{"compound": "MgZrPbO5", "space_group": "P-1", "method": "GGA-PBEsol", "Debye temperature ΘD from the average sound velocity [K]": 424.2}
{"compound": "Ba2CuZn", "space_group": "R3m", "method": "r2SCAN+SOC", "calculated band-gap energy [eV]": 0.00}
{"compound": "RbZnP", "space_group": "P4/nmm", "method": "PET-OMat-S (machine-learned potential)", "remark": "without LO-TO splitting", "highest-frequency Γ mode without LO–TO splitting [cm⁻¹]": 261}
{"compound": "Ga4SnSb2Se", "space_group": "I-42m", "method": "PET-OMAD-S (machine-learned potential)", "remark": "without LO-TO splitting", "highest-frequency Γ mode without LO–TO splitting [cm⁻¹]": 223}
{"compound": "CaMg5P4", "space_group": "P-3m1", "method": "DD-r2SCANH", "calculated band-gap energy [eV]": 2.31}
{"compound": "ZnAu2Al", "space_group": "P4/mmm", "method": "GGA-PBEsol", "E_form [eV atom⁻¹]": -0.28}
{"compound": "GaAl2B2P5", "space_group": "R3m", "system": "constrained to the GaAl2B2As5 lattice", "method": "GGA-PBEsol", "frequency of the lowest Γ-point optical mode (negative values denote imaginary frequencies) [cm⁻¹]": 74.40}
{"compound": "La4YSi2O12", "space_group": "Cm", "method": "GGA-PBEsol", "remark": "doubtful: the cell and its end members may not have kept one structure", "alloy formation enthalpy from the C2/m parent compounds Y5Si2O12 and La5Si2O12 [meV atom⁻¹]": 3.148}